DFT results

Within HSE06, BaCu2InSn [I-4m2] is found to have a ΔEf of -0.25 eV per atom.
Within r²SCAN, Pb3S2I2 [C2/m] is found to have a ΔEf of -0.78 eV per atom.
Mo2H [I41/amd] was studied in PET-MAD-S 1.6 (machine-learned potential), where its ΔEf equals 0.11 eV per atom.
Fe6SiGe2 [P-62m] was studied in WC (remark: doubtful: it includes the strain energy of another functional's geometry), where its ΔEf equals -0.19 eV per atom.
Within HSE06, CsNaH2 [R3m] is found to have a ΔEf of -0.09 eV per atom.
Pb4ZnSe2Te3 [R3m] was studied in MACE-MPA-0 (machine-learned potential), where its ΔEf equals -0.41 eV per atom.
YSnN2 [R-3m] was studied in PET-OMat-S (machine-learned potential), where its ΔEf equals -0.51 eV per atom.
Within MACE-MPA-0 (machine-learned potential), Li3VS3Se [R3m] is found to have a ΔEf of -1.09 eV per atom.
WSi2C3 [P3m1] was studied in vdW-DF, where its ΔEf equals 0.06 eV per atom.
Within PBEsol, Ru3InSiGe [I4/mmm] is found to have a ΔEf of -0.33 eV per atom.
Within r²SCAN, MgHfIrIn [F-43m] is found to have a ΔEf of -0.44 eV per atom.
Within PBEsol, Cd4HgS5 [I-4m2] is found to have a ΔEf of -0.55 eV per atom.
Within r²SCAN, BaCuAs [P-6m2] is found to have a ΔEf of -0.91 eV per atom.
Al8P4As3Sb [P3m1] was studied in PBEsol, where its ΔEf equals -0.43 eV per atom.
InAl4P3As2 [Imm2] was studied in SevenNet-l3i5 (machine-learned potential), where its ΔEf equals -0.51 eV per atom.
Within PBEsol, BaCdLa2O5 [Immm] is found to have a ΔEf of -2.67 eV per atom.
Within HSE06, CuHg2AlSe2S2 [Fmm2] is found to have a ΔEf of -0.56 eV per atom.
Ti2PtAuIn2 [P-6m2] was studied in LDA, where its ΔEf equals -0.47 eV per atom.
InGaAl2P4 [Cm] was studied in WC, where its ΔEf equals -0.44 eV per atom.
Ba3Sr3P3ICl2 [Cm] was studied in PET-OMat-S (machine-learned potential), where its ΔEf equals -1.64 eV per atom.
Within SevenNet-l3i5 (machine-learned potential), MgSc2Ga [Fm-3m] is found to have a ΔEf of -0.35 eV per atom.
Zn2Sb [P63/mmc] was studied in r²SCAN, where its ΔEf equals 0.16 eV per atom.
Pt4Pd5Au3 [Cm] was studied in PBEsol, where its ΔEf equals -0.03 eV per atom.
Within PET-MAD-S 1.6 (machine-learned potential), BaAuGa2Al [I-4m2] is found to have a ΔEf of -0.55 eV per atom.
Within PBEsol, Ag2CaSnCl6 [R3] is found to have a ΔEf of -1.21 eV per atom.
Within LDA, MgZn3S3Te [P3m1] (remark: doubtful: it includes the strain energy of another functional's geometry) is found to have a ΔEf of -0.86 eV per atom.
TaNbAl [I4mm] was studied in WC (remark: doubtful: it includes the strain energy of another functional's geometry), where its ΔEf equals -0.13 eV per atom.
Within r²SCAN, Nb2SiC [P63/mmc] is found to have a ΔEf of -0.64 eV per atom.
Within HSE06, YPt2Li [I4/mmm] (remark: doubtful: it includes the strain energy of another functional's geometry) is found to have a ΔEf of -1.01 eV per atom.
Ti2IrNiCu2Al2 [P-4m2] was studied in HSE06 (remark: doubtful: it includes the strain energy of another functional's geometry), where its ΔEf equals -0.62 eV per atom.
Within r²SCAN, Pb4SiGe3 [P3m1] is found to have a ΔEf of 0.27 eV per atom.
CaCdCu4 [F-43m] was studied in r²SCAN, where its ΔEf equals -0.13 eV per atom.